Simulation summary

formula & symmetry & system & functional & remark & result \\
\hline
Zr4CuO2(001) & Cmcm & outermost layer a half layer of Zr, subsurface O & r2SCAN & - & electron work function 3.21 eV \\
Bi5O7Br & Cmce & - & r2SCAN+rVV10 & - & ΔHf -1.35 eV/atom \\
cuprite Cu2O & - & copper divacancy & HSE06 & the host may rearrange around v_Cu(0) & binding energy of the complex (V_Cu× + V_Cu× -> (V_Cu–V_Cu)×, positive means attraction) 0.19 eV \\
Zn2BeO3 & Imm2 & Be on the Zn site, in the growth that favours it most & r2SCAN with HSE06 band edges & - & defect formation energy of the +2 charge state for EF at the valence band edge 1.17 eV; defect formation energy of the 0 charge state for EF at the valence band edge 0.35 eV \\
Ba2MgB6O12 & R-3 & neutral Mg vacancy, Mg-rich & r2SCAN & - & energy of formation 11.06 eV \\
Na3AlH6(010) & P2_1/c & outermost layer H, subsurface H and NaH, from the bulk band edges & r2SCAN & - & E_vac − E_CBM 1.87 eV \\
Ag3SbS4 & Pmn21 & (100) surface, ending in AgS over AgSbS2 & r2SCAN & - & outward relaxation of surface S atoms relative to the slab center 0.04 angstrom; outward relaxation of surface Ag atoms relative to the slab center -0.80 angstrom \\
Ca8AsP3I4 & R-3m & C-on-P substitution & r2SCAN+rVV10 with HSE06 band edges & - & number of unpaired spins in charge state +1 2; number of unpaired spins in charge state 0 1; number of unpaired spins in charge state -1 0.00 \\
PtAs2 & Pa-3 & interstitial H, in the growth that favours it most & r2SCAN with HSE06 band edges & - & defect formation energy of the +1 charge state for EF at the valence band edge 1.64 eV; defect formation energy of the 0 charge state for EF at the valence band edge 2.25 eV; defect formation energy of the -1 charge state for EF at the valence band edge 3.00 eV \\
Mg2InSbN4(110) & Pmn2_1 & outermost layer InN, subsurface MgN & r2SCAN & - & filled surface-state position with respect to the VB maximum 0.23 eV; mean in-plane tensile surface stress -0.4 N/m \\
orthorhombic SiSe2 & - & N-on-Se substitution & r2SCAN+rVV10 with HSE06 band edges & further charges may be stable & transition level ε(0/−1) measured from the VBM 1.04 eV; transition level ε(0/−1) measured down from the CBM 1.58 eV \\
Li3Zn2SbO6 & C2/m & Zn vacancy & r2SCAN with HSE06 band edges & further charges may be stable & transition level ε(−1/−2) measured from the VBM 1.28 eV; transition level ε(−1/−2) measured down from the CBM 3.27 eV \\
ZrCu4Ag & F-43m & neutral missing Ag atom, Ag-rich & r2SCAN & ends as Cu on Ag's site beside a vacancy of Cu & energy of formation with atoms fixed at their unrelaxed positions 2.04 eV; ΔM_net 0.0 μ_B \\
B3 BeTe & - & I-on-Te substitution, in the growth that favours it most & r2SCAN with HSE06 band edges & further charges may be stable & E_form (EF at midgap) 1.37 eV \\
AgHg2AlTe4(001) & I-42m & outermost layer a half layer of Hg, subsurface 2 Te & r2SCAN+rVV10 & - & mean in-plane tensile surface stress 0.3 N/m \\
Hf3SbS8 & R-3m & - & r2SCAN+rVV10 & - & exfoliation energy 16.0 meV Å⁻²; exfoliation energy E_exf 63 meV atom⁻¹; exfoliation energy relative to a lower-energy bulk stacking 17.0 meV Å⁻²; single-layer electronic density of states at the Fermi energy 0.14 per eV per atom; Φ_monolayer 6.01 eV \\